lecontite (NH4NaSO4·2H2O)
functional: r2SCAN+rVV10
d_NN(H–O): 0.97 angstrom
d_NN(N–H): 1.03 angstrom
d_NN(S–O): 1.47 angstrom
d_NN(Na–O): 2.32 angstrom